Calculated properties

In-Ga-O in the amorphous phase (In:Ga at. ratio 1:2), O atom (neighbours Ga at 1.80 Å (which has 4 O), Ga at 1.86 Å (4 O), In at 2.22 Å (5 O)), defect-free quenched configuration #8
functional: HSE06 ΔSCF on r2SCAN geometries
remark: not checked against measurements; a learned potential made the glass
core-level O 1s binding-energy shift (relative to its element's mean in the defect-free film): -0.21 eV

otherwise uncovered (110) surface of InP, reaction AsH2C(CH3)3(g) + CH3* → AsHC(CH3)3* + CH4(g) (exchange with a surface group; the molecule's H atom bonds to the surface group's C atom, and the rest of the molecule stays on the surface) at a surface In atom, neighbouring P site occupied by H, cell area 1.47 nm²
functional: ωB97M-V//r2SCAN+rVV10
remark: not checked against measurements
activation barrier (from the adsorbed state): 1.31 eV
transition-state energy (relative to the separated reactants): 0.16 eV
reverse barrier (from the adsorbed products): 1.57 eV

amorphous Ga2O3, O atom (bonded to 3 Ga at 1.84 to 1.89 Å) (the 4th highest in coupling of 4 such), defect-free quenched configuration #5
functional: LAK on r2SCAN geometries
remark: such values missed their lab check; a learned potential made the glass
quadrupole coupling C_Q of ¹⁷O: 3.19 MHz

SiH3 adsorbed on Si-terminated Mo3Si(110) precovered with 3.0 CO per nm², 1.35 nm² cell
functional: rev-vdW-DF2
net Bader charge on the adsorbate: -0.29 e
work function change on adsorption: -0.17 eV
highest harmonic wavenumber of the adsorbate: 2195 cm-1

Mg cluster with 2 atoms on Rh(111), lowest-energy structure found, unreacted with the surface
functional: DFT-PBEsol
remark: the same calculation in r2SCAN+rVV10 missed its lab check
binding energy per atom against isolated adatoms (positive if bound): -0.05 eV
energy to detach one atom as an isolated adatom: -0.10 eV
energy per atom relative to the bulk metal: -0.97 eV
binding energy per atom against free atoms (positive if bound): 2.69 eV

substitutional Co on Si sites at the (011) twin boundary of MnP-type NiSi, solute swapped for a Si atom 0.9 Å from the plane of the boundary, one per 0.66 nm² of boundary area
functional: DFT-r2SCAN
remark: not checked against measurements
segregation energy from a substitutional site in bulk NiSi (negative if bound): 0.14 eV

hydroxylated α-Al2O3(0001) slab carrying 15.3 bridging OH groups per square nanometre, reaction O-H* + O-Y(OH)2* → (O)2Y(OH)* + H2O (condensation; following O-H* + YCp3 → O-Y(C5H5)2* + CpH and then O-Y(C5H5)2* + H2O → O-Y(C5H5)(OH)* + CpH and then O-Y(C5H5)(OH)* + H2O → O-Y(OH)2* + CpH; the grafted Y is bonded to one O and two OH of the surface), simulation cell of area 1.37 nm²
functional: HSE06-D3(BJ)//r2SCAN+rVV10
lowest unoccupied level of the slab (after the step, with any gaseous product gone, relative to vacuum): -1.03 eV

gaseous CFCl, name: chlorofluoromethylene
functional: binary-encounter-Bethe (BEB) theory on G0W0 levels//ωB97X-D3(BJ)
remark: not checked against measurements
total electron-impact ionization cross section at 12 eV: 0.0823 Å²
total electron-impact ionization cross section at 15 eV: 0.569 Å²
total electron-impact ionization cross section at 20 eV: 1.68 Å²
total electron-impact ionization cross section at 30 eV: 3.59 Å²
total electron-impact ionization cross section at 50 eV: 5.40 Å²
total electron-impact ionization cross section at 70 eV: 5.93 Å²